Relaxed structures from a DFT study of Li on Zn's site next to Si on Zn's site in ZnO (P63mc)

They can include metastable forms and reference structures, such as a clean host or a free molecule. Learned potentials proposed many of the starting structures, and made any amorphous part.

A periodic cell (LiO70SiZn68, charge +1), relaxed in HSE06:
140
Lattice="0 11.2562 -5.221 8.1234 -8.4421 -5.221 -8.1234 -8.4421 -5.221" pbc="T T T"
O -0.002 -9.384 -13.663
O -0.009 -3.747 -13.673
Zn 0.029 -7.478 -13.086
Zn -1.631 -4.68 -13.06
Zn 1.623 -4.724 -13.082
Zn 0.018 -1.885 -13.058
Zn -3.205 -1.873 -13.033
Zn 3.253 -1.869 -13.05
O -4.8 0.895 -11.412
O 0.004 -13.144 -11.073
O 1.63 -10.32 -11.072
O -0.003 -7.504 -11.074
O 3.255 -7.507 -11.067
O -1.636 -4.684 -11.067
O 1.623 -4.687 -11.072
O -3.259 -1.86 -11.076
O -0.008 -1.871 -11.07
O 3.255 -1.87 -11.058
O -1.639 0.941 -11.078
O 1.616 0.945 -11.073
O 4.88 0.946 -11.066
O -1.638 -10.32 -11.043
O -3.259 -7.52 -11.045
Zn -1.606 -12.212 -10.461
Zn 0.009 -9.373 -10.464
Zn -1.618 -6.565 -10.465
Zn 1.625 -6.564 -10.459
Zn 0.003 -3.754 -10.453
Zn 3.249 -3.758 -10.46
Zn -4.886 -0.936 -10.459
Zn 1.624 -0.935 -10.453
Zn -3.256 1.886 -10.463
Zn 0.026 -15.04 -10.442
Zn 1.63 -12.202 -10.45
Zn -3.255 -3.75 -10.443
Zn -1.619 -0.939 -10.43
Zn 4.888 -0.931 -10.448
Li -6.596 1.932 -10.415
Zn 0 1.881 -10.44
Zn 3.253 1.871 -10.446
Zn 6.532 1.871 -10.438
O -1.631 -12.189 -8.468
O 1.624 -12.184 -8.46
O -0.042 -9.383 -8.463
O 3.256 -9.381 -8.456
O -4.883 -6.58 -8.473
O -1.656 -6.606 -8.466
O 1.618 -6.571 -8.458
O -6.497 -3.753 -8.46
O -3.256 -3.751 -8.462
O -0.009 -3.761 -8.453
O 3.251 -3.764 -8.456
O -4.872 -0.917 -8.501
O -1.626 -0.936 -8.454
O 1.614 -0.937 -8.458
O 4.882 -0.939 -8.45
O -6.493 1.875 -8.476
O -3.268 1.867 -8.505
O -0.003 1.886 -8.455
O -1.623 4.69 -8.461
O 1.639 4.735 -8.46
O 4.848 4.735 -8.454
O -3.501 -9.536 -8.391
O 4.885 -6.574 -8.449
O 6.508 -3.768 -8.446
O 3.242 1.879 -8.448
O 6.486 1.888 -8.444
O -4.87 4.7 -8.446
Zn 3.248 -1.879 -7.888
Zn -1.597 -10.356 -7.814
Si -4.855 -10.33 -7.828
Zn 1.623 -10.31 -7.84
Zn 4.892 -10.308 -7.829
Zn -3.28 -7.464 -7.817
Zn -0.002 -7.503 -7.836
Zn 3.25 -7.505 -7.834
Zn -4.878 -4.687 -7.828
Zn -1.636 -4.702 -7.847
Zn 1.62 -4.696 -7.842
Zn 4.878 -4.699 -7.834
Zn -6.493 -1.868 -7.839
Zn -3.26 -1.869 -7.838
Zn -0.007 -1.882 -7.834
Zn 6.509 -1.885 -7.834
Zn -1.64 0.947 -7.841
Zn 1.616 0.937 -7.833
Zn 4.877 0.941 -7.837
Zn -4.914 0.962 -7.837
Zn -3.256 3.746 -7.838
Zn 0.003 3.763 -7.834
Zn 3.244 3.753 -7.834
Zn -1.634 6.564 -7.826
Zn 1.572 6.573 -7.813
O -3.261 -7.515 -5.863
O -1.63 -4.697 -5.86
O -3.245 -1.876 -5.854
O 3.247 -1.878 -5.876
O -1.626 0.94 -5.857
O -3.243 3.746 -5.852
O 3.243 3.757 -5.851
O 1.629 6.581 -5.86
O -6.494 -7.515 -5.842
O -0.008 -7.501 -5.849
O 3.243 -7.504 -5.844
O 6.493 -7.499 -5.839
O -4.869 -4.7 -5.849
O 1.631 -4.68 -5.829
O 4.86 -4.682 -5.823
O 0.017 -1.87 -5.828
O 1.624 0.914 -5.828
O 0.008 3.75 -5.849
O -1.612 6.562 -5.844
O 0.006 9.382 -5.839
Zn 3.247 -3.738 -5.294
Zn 1.64 -0.951 -5.267
Zn 4.862 -0.949 -5.296
Zn -4.911 -6.584 -5.204
Zn -1.635 -6.567 -5.222
Zn 1.621 -6.571 -5.233
Zn 4.873 -6.577 -5.228
Zn -3.255 -3.753 -5.223
Zn -0.019 -3.756 -5.237
Zn -4.87 -0.937 -5.222
Zn -1.627 -0.932 -5.228
Zn -3.252 1.874 -5.218
Zn -0.006 1.874 -5.227
Zn 3.24 1.887 -5.236
Zn -1.623 4.689 -5.22
Zn 1.62 4.697 -5.219
Zn -0.003 7.545 -5.204
O 0.006 -3.74 -3.252
O -3.241 -3.741 -3.237
O 3.256 -3.458 -3.169
O 1.91 -1.104 -3.152
O -1.57 -0.942 -3.241
O 0.034 1.828 -3.241
Zn -1.616 0.933 -2.597
Zn 0.012 3.727 -2.615
Zn -0.016 -1.911 -2.534
Zn 1.648 0.96 -2.536

A periodic cell (LiO70SiZn68, charge +1), relaxed in DD-r2SCAN (23.1% exact exchange):
140
Lattice="0 11.1744 -5.1763 8.0644 -8.3808 -5.1763 -8.0644 -8.3808 -5.1763" pbc="T T T"
O -0.009 -3.718 -13.553
O 0 -9.317 -13.542
Zn 0.03 -7.423 -12.977
Zn 1.612 -4.688 -12.972
Zn -1.621 -4.643 -12.949
Zn -3.189 -1.857 -12.925
Zn 0.015 -1.868 -12.946
Zn 3.23 -1.853 -12.936
O -4.773 0.893 -11.306
O 0.006 -13.053 -10.975
O 1.619 -10.247 -10.973
O 3.231 -7.453 -10.966
O -0.002 -7.448 -10.98
O 1.611 -4.651 -10.976
O -1.626 -4.647 -10.971
O -0.009 -1.854 -10.973
O 3.232 -1.854 -10.958
O -3.24 -1.841 -10.98
O -1.633 0.937 -10.982
O 1.603 0.939 -10.975
O 4.848 0.94 -10.967
O -1.625 -10.246 -10.943
O -3.235 -7.464 -10.947
Zn 0.029 -14.935 -10.351
Zn -1.592 -12.125 -10.371
Zn 1.619 -12.116 -10.359
Zn 0.011 -9.304 -10.375
Zn -1.605 -6.514 -10.379
Zn 1.613 -6.514 -10.369
Zn -3.234 -3.717 -10.355
Zn 0.003 -3.725 -10.364
Zn 3.226 -3.729 -10.368
Zn -4.853 -0.922 -10.363
Zn 1.611 -0.927 -10.362
Zn 4.855 -0.923 -10.356
Zn -3.239 1.872 -10.366
Zn -0.005 1.866 -10.352
Zn 3.23 1.856 -10.356
Zn -1.61 -0.93 -10.342
Li -6.533 1.91 -10.329
Zn 6.489 1.858 -10.347
O -1.623 -12.098 -8.392
O 1.612 -12.095 -8.384
O -0.042 -9.313 -8.39
O 3.233 -9.313 -8.378
O -1.644 -6.559 -8.395
O -4.849 -6.536 -8.4
O 1.606 -6.522 -8.383
O 4.849 -6.525 -8.372
O -6.449 -3.726 -8.385
O -3.234 -3.725 -8.388
O -0.01 -3.734 -8.38
O 3.227 -3.736 -8.379
O 6.462 -3.742 -8.369
O -4.836 -0.91 -8.421
O -1.616 -0.929 -8.379
O 1.601 -0.931 -8.382
O 4.848 -0.933 -8.372
O -6.442 1.861 -8.402
O -3.244 1.855 -8.425
O -0.004 1.873 -8.381
O 3.218 1.864 -8.374
O 6.439 1.875 -8.368
O -4.834 4.668 -8.37
O -1.612 4.658 -8.387
O 1.627 4.701 -8.386
O 4.811 4.701 -8.38
O -3.476 -9.464 -8.317
Si -4.824 -10.252 -7.759
Zn -1.591 -10.274 -7.752
Zn 1.61 -10.234 -7.773
Zn 4.86 -10.231 -7.76
Zn -3.254 -7.416 -7.756
Zn -0.002 -7.447 -7.769
Zn 3.226 -7.45 -7.767
Zn -4.843 -4.658 -7.762
Zn -1.626 -4.671 -7.783
Zn 1.608 -4.661 -7.773
Zn 4.842 -4.663 -7.763
Zn -6.445 -1.857 -7.769
Zn -3.236 -1.857 -7.769
Zn -0.009 -1.869 -7.767
Zn 3.224 -1.864 -7.816
Zn 6.463 -1.872 -7.763
Zn -1.628 0.94 -7.772
Zn 1.603 0.931 -7.766
Zn 4.841 0.934 -7.768
Zn -4.876 0.955 -7.763
Zn -3.231 3.721 -7.768
Zn 0.004 3.737 -7.768
Zn 3.22 3.724 -7.769
Zn -1.618 6.519 -7.758
Zn 1.567 6.527 -7.75
O -6.444 -7.464 -5.792
O -3.238 -7.463 -5.814
O 3.219 -7.45 -5.791
O -0.01 -7.447 -5.798
O 6.447 -7.445 -5.786
O -4.833 -4.668 -5.797
O -1.62 -4.665 -5.81
O 1.618 -4.646 -5.776
O 4.825 -4.648 -5.768
O -3.222 -1.863 -5.8
O 0.015 -1.856 -5.777
O 3.223 -1.863 -5.819
O -1.615 0.934 -5.804
O 1.611 0.91 -5.777
O -3.218 3.72 -5.796
O 0.008 3.725 -5.797
O 3.219 3.732 -5.8
O -1.598 6.516 -5.79
O 1.619 6.535 -5.809
O 0.011 9.314 -5.789
Zn -4.873 -6.538 -5.159
Zn -1.626 -6.52 -5.177
Zn 1.607 -6.525 -5.189
Zn 4.838 -6.531 -5.183
Zn -3.232 -3.728 -5.177
Zn -0.022 -3.73 -5.194
Zn 3.222 -3.712 -5.244
Zn -4.834 -0.932 -5.175
Zn -1.617 -0.925 -5.183
Zn 1.624 -0.942 -5.221
Zn 4.828 -0.941 -5.246
Zn -3.228 1.862 -5.17
Zn -0.007 1.863 -5.184
Zn 3.216 1.876 -5.193
Zn -1.61 4.657 -5.172
Zn 1.609 4.667 -5.174
Zn 0 7.49 -5.158
O -3.216 -3.713 -3.205
O 0.008 -3.71 -3.223
O -1.558 -0.934 -3.211
O 0.033 1.814 -3.213
O 3.23 -3.433 -3.14
O 1.89 -1.093 -3.128
Zn -1.605 0.927 -2.574
Zn 0.014 3.697 -2.592
Zn -0.01 -1.89 -2.518
Zn 1.633 0.945 -2.52
